Calculations on CsSnSe3 (#2) with r2SCAN+rVV10 yield a Vzz(Cs) of 4.50 ×10²¹ V/m², an asymmetry parameter η of the Cs EFG tensor of 0.53, a magnitude of the Cs quadrupole coupling constant of 0.374 MHz, a highest ν_NQR(Cs) of 0.078 MHz, a Vzz(Sn) of -6.05 ×10²¹ V/m² and an asymmetry parameter η of the Sn EFG tensor of 0.62.
Calculations on Cs2ZnZrS4 (Fddd) with r2SCAN+rVV10 yield a Vzz(Cs) of 5.75 ×10²¹ V/m², an asymmetry parameter η of the Cs EFG tensor of 0.53, a magnitude of the Cs quadrupole coupling constant of 0.477 MHz, a highest ν_NQR(Cs) of 0.099 MHz, a Vzz(Zn) of -2.39 ×10²¹ V/m² and an asymmetry parameter η of the Zn EFG tensor of 0.09.
Calculations on RbCdGaF6 (#74) with r²SCAN yield a Vzz(Rb) of -1.37 ×10²¹ V/m², an asymmetry parameter η of the Rb EFG tensor of 0.18, a magnitude of the Rb quadrupole coupling constant of 4.41 MHz, a highest ν_NQR(Rb) of 2.22 MHz, a Vzz(Cd) of 11.9 ×10²¹ V/m² and an asymmetry parameter η of the Cd EFG tensor of 0.84.
Calculations on V2WGe6 (#21) with r²SCAN yield a Vzz(V) of 0.95 ×10²¹ V/m², an asymmetry parameter η of the V EFG tensor of 0.43, a magnitude of the V quadrupole coupling constant of 1.19 MHz, a highest ν_NQR(V) of 0.250 MHz, a Vzz(W) of 3.22 ×10²¹ V/m² and an asymmetry parameter η of the W EFG tensor of 0.42.
Calculations on CsPbBrF2 (#63) with r²SCAN yield a Vzz(Br) of -1.81 ×10²¹ V/m², an asymmetry parameter η of the Br EFG tensor of 0.59, a magnitude of the Br quadrupole coupling constant of 13.5 MHz, a highest ν_NQR(Br) of 7.13 MHz, a Vzz(F) of 5.39 ×10²¹ V/m² and an asymmetry parameter η of the F EFG tensor of 0.78.
With r²SCAN, we obtain for HfCo4Sn6 (#121) a Vzz(Hf) of 11.3 ×10²¹ V/m², an asymmetry parameter η of the Hf EFG tensor of 0.00, a magnitude of the Hf quadrupole coupling constant of 924 MHz, a highest ν_NQR(Hf) of 198 MHz, a Vzz(Co) of -2.19 ×10²¹ V/m² and an asymmetry parameter η of the Co EFG tensor of 0.11.
Calculations on melanothallite (Cu2OCl2) with r2SCAN+U yield a Vzz(Cu) of -8.49 ×10²¹ V/m², an asymmetry parameter η of the Cu EFG tensor of 0.35, a magnitude of the Cu quadrupole coupling constant of 45.1 MHz, a highest ν_NQR(Cu) of 23.0 MHz, a Vzz(O) of -2.69 ×10²¹ V/m² and an asymmetry parameter η of the O EFG tensor of 0.66.
With r²SCAN, we obtain for Ta2Cr4Ge3C3 (#15) a Vzz(Ta) of -5.86 ×10²¹ V/m², an asymmetry parameter η of the Ta EFG tensor of 0.17, a magnitude of the Ta quadrupole coupling constant of 449 MHz and a highest ν_NQR(Ta) of 95.9 MHz.
With r2SCAN+rVV10, we obtain for AgIO2F2 (#63) a Vzz(O) of 15.8 ×10²¹ V/m², an asymmetry parameter η of the O EFG tensor of 0.16, a magnitude of the O quadrupole coupling constant of 9.79 MHz, a highest ν_NQR(O) of 2.92 MHz, a Vzz(F) of 14.1 ×10²¹ V/m² and an asymmetry parameter η of the F EFG tensor of 0.20.
With r²SCAN, we obtain for AgCrO4 (#63) a Vzz(Ag) of 13.4 ×10²¹ V/m², an asymmetry parameter η of the Ag EFG tensor of 0.21, a Vzz(Cr) of -1.42 ×10²¹ V/m², an asymmetry parameter η of the Cr EFG tensor of 0.37, a magnitude of the Cr quadrupole coupling constant of 5.15 MHz and a highest ν_NQR(Cr) of 2.63 MHz.
Calculations on Ba2AsP (#8) with r2SCAN+rVV10 yield a Vzz(As) of 27.2 ×10²¹ V/m², an asymmetry parameter η of the As EFG tensor of 0.03, a magnitude of the As quadrupole coupling constant of 204 MHz, a highest ν_NQR(As) of 102 MHz, a Vzz(P) of 11.4 ×10²¹ V/m² and an asymmetry parameter η of the P EFG tensor of 0.02.
Calculations on MgZnGeO4 (Imma) with r²SCAN yield a Vzz(Mg) of 0.98 ×10²¹ V/m², an asymmetry parameter η of the Mg EFG tensor of 0.16, a magnitude of the Mg quadrupole coupling constant of 4.73 MHz, a highest ν_NQR(Mg) of 1.41 MHz, a Vzz(Zn) of 3.23 ×10²¹ V/m² and an asymmetry parameter η of the Zn EFG tensor of 0.11.
Calculations on Na5EuTaP4 (#9) with r²SCAN yield a Vzz(Eu) of -10.4 ×10²¹ V/m², an asymmetry parameter η of the Eu EFG tensor of 0.23, a magnitude of the Eu quadrupole coupling constant of 226 MHz, a highest ν_NQR(Eu) of 67.2 MHz, a Vzz(Ta) of -7.49 ×10²¹ V/m² and an asymmetry parameter η of the Ta EFG tensor of 0.28.
With r2SCAN+rVV10, we obtain for Fr4NaCl5 (#166) a Vzz(Na) of 0.71 ×10²¹ V/m², an asymmetry parameter η of the Na EFG tensor of 0.00, a magnitude of the Na quadrupole coupling constant of 1.79 MHz and a highest ν_NQR(Na) of 0.894 MHz.
With r²SCAN, we obtain for CaGa2P2 (#166) a Vzz(Ca) of 0.34 ×10²¹ V/m², an asymmetry parameter η of the Ca EFG tensor of 0.00, a magnitude of the Ca quadrupole coupling constant of 0.335 MHz, a highest ν_NQR(Ca) of 0.072 MHz, a Vzz(Ga) of -6.42 ×10²¹ V/m² and an asymmetry parameter η of the Ga EFG tensor of 0.00.
Calculations on C14H12MnN2O6 (P21/c) with r2SCAN+rVV10 yield a Vzz(N) of -10.8 ×10²¹ V/m², an asymmetry parameter η of the N EFG tensor of 0.36, a magnitude of the N quadrupole coupling constant of 5.35 MHz, a highest ν_NQR(N) of 4.50 MHz, a Vzz(Mn) of 2.22 ×10²¹ V/m² and an asymmetry parameter η of the Mn EFG tensor of 0.04.
With r²SCAN, we obtain for yttrium(III) nitride (#194) a Vzz(Y) of -2.34 ×10²¹ V/m², an asymmetry parameter η of the Y EFG tensor of 0.00, a Vzz(N) of -0.40 ×10²¹ V/m², an asymmetry parameter η of the N EFG tensor of 0.00, a magnitude of the N quadrupole coupling constant of 0.200 MHz and a highest ν_NQR(N) of 0.150 MHz.
With r2SCAN+rVV10, we obtain for BaAgAmS3 (C2/m) a Vzz(Ag) of -5.42 ×10²¹ V/m², an asymmetry parameter η of the Ag EFG tensor of 0.15, a Vzz(Ba) of 3.96 ×10²¹ V/m², an asymmetry parameter η of the Ba EFG tensor of 0.21, a magnitude of the Ba quadrupole coupling constant of 22.6 MHz and a highest ν_NQR(Ba) of 11.4 MHz.
With r2SCAN+rVV10, we obtain for Tl2Sc2NpS6 (#12) a Vzz(Tl) of -8.69 ×10²¹ V/m², an asymmetry parameter η of the Tl EFG tensor of 0.07, a Vzz(Sc) of 0.45 ×10²¹ V/m², an asymmetry parameter η of the Sc EFG tensor of 0.45, a magnitude of the Sc quadrupole coupling constant of 2.40 MHz and a highest ν_NQR(Sc) of 0.504 MHz.
Calculations on Ti6Pt5Zn (C2/m) with r²SCAN yield a Vzz(Zn) of -2.91 ×10²¹ V/m², an asymmetry parameter η of the Zn EFG tensor of 0.42, a magnitude of the Zn quadrupole coupling constant of 8.58 MHz and a highest ν_NQR(Zn) of 2.49 MHz.
With r2SCAN+rVV10, we obtain for Cs3La2PuSe6 (#12) a Vzz(La) of 5.07 ×10²¹ V/m², an asymmetry parameter η of the La EFG tensor of 0.01, a magnitude of the La quadrupole coupling constant of 25.2 MHz and a highest ν_NQR(La) of 5.41 MHz.
Calculations on CdGa2Cl4 (#55) with r2SCAN+rVV10 yield a Vzz(Cd) of 2.90 ×10²¹ V/m², an asymmetry parameter η of the Cd EFG tensor of 0.90, a Vzz(Ga) of -1.91 ×10²¹ V/m², an asymmetry parameter η of the Ga EFG tensor of 0.09, a magnitude of the Ga quadrupole coupling constant of 7.88 MHz and a highest ν_NQR(Ga) of 3.94 MHz.
Calculations on PdPtAu2 (#160) with r²SCAN yield a Vzz(Pd) of -3.06 ×10²¹ V/m², an asymmetry parameter η of the Pd EFG tensor of 0.00, a magnitude of the Pd quadrupole coupling constant of 48.8 MHz and a highest ν_NQR(Pd) of 14.6 MHz.
Calculations on Cs2NiMnS4 (#70) with r2SCAN+rVV10 yield a Vzz(S) of -6.17 ×10²¹ V/m², an asymmetry parameter η of the S EFG tensor of 0.17, a magnitude of the S quadrupole coupling constant of 10.4 MHz and a highest ν_NQR(S) of 5.21 MHz.